When monoclinic V<sub>2</sub>TiNa<sub>2</sub>O<sub>6</sub> (No. 12) is calculated with r2SCAN+U, the mean Bader effective charge Q<sub>B</sub> of Na is 0.88 e, the mean Bader effective charge Q<sub>B</sub> of Ti is 2.35 e, the mean Bader effective charge Q<sub>B</sub> of V is 1.91 e and the mean Bader effective charge Q<sub>B</sub> of O is -1.32 e.
We ran r2SCAN+rVV10 on CsKCdI4 (P21/m) and found that its mean Bader effective charge Q<sub>B</sub> of Cs is 0.84 e, its mean Bader effective charge Q<sub>B</sub> of K is 0.84 e, its mean Bader effective charge Q<sub>B</sub> of Cd is 0.79 e and its mean Bader effective charge Q<sub>B</sub> of I is -0.62 e.
When orthorhombic Ga<sub>4</sub>PdRhY<sub>2</sub> (No. 38) is calculated with r2SCAN meta-GGA, the mean Bader effective charge Q<sub>B</sub> of Y is 1.69 e, the mean Bader effective charge Q<sub>B</sub> of Rh is -1.28 e, the mean Bader effective charge Q<sub>B</sub> of Pd is -1.19 e and the mean Bader effective charge Q<sub>B</sub> of Ga is -0.23 e.
We ran r2SCAN meta-GGA on SrCa2 (Immm) and found that its mean Bader effective charge Q<sub>B</sub> of Sr is 0.77 e and its mean Bader effective charge Q<sub>B</sub> of Ca is -0.38 e.
When CaTiIr2Al (I-4m2) is calculated with r2SCAN meta-GGA, the mean Bader effective charge Q<sub>B</sub> of Ca is 1.42 e, the mean Bader effective charge Q<sub>B</sub> of Ti is 1.43 e, the mean Bader effective charge Q<sub>B</sub> of Ir is -2.37 e and the mean Bader effective charge Q<sub>B</sub> of Al is 1.90 e.
We ran r2SCAN meta-GGA on orthorhombic NbBa<sub>2</sub>O<sub>4</sub> (No. 62) and found that its mean Bader effective charge Q<sub>B</sub> of Ba is 1.54 e, its mean Bader effective charge Q<sub>B</sub> of Nb is 2.17 e and its mean Bader effective charge Q<sub>B</sub> of O is -1.31 e.
We ran r2SCAN meta-GGA on tetragonal Ga<sub>2</sub>InTi<sub>5</sub> (No. 140) and found that its mean Bader effective charge Q<sub>B</sub> of Ti is 0.97 e, its mean Bader effective charge Q<sub>B</sub> of In is -1.76 e and its mean Bader effective charge Q<sub>B</sub> of Ga is -1.54 e.
When monoclinic InAg<sub>2</sub>CaF<sub>8</sub> (No. 10) is calculated with r2SCAN meta-GGA, the mean Bader effective charge Q<sub>B</sub> of Ag is 1.08 e, the mean Bader effective charge Q<sub>B</sub> of Ca is 1.71 e, the mean Bader effective charge Q<sub>B</sub> of In is 2.21 e and the mean Bader effective charge Q<sub>B</sub> of F is -0.76 e.